Calculated properties

AuPbAs (space group P3m1, #156) | HSE06 hybrid DFT | atomic volume: 24.3 Å³/atom
HfSnS2Te2 (space group P-3m1, #164) | r2SCAN+rVV10 | enthalpy of formation: -0.75 eV/atom
MgCd5Se6 (space group P3m1, #156) | DD-r2SCANH | theoretical minimum direct band gap: 2.230 eV
Ru2AlSi (space group Fm-3m) | r2SCAN+rVV10 | enthalpy of formation: -0.76 eV/atom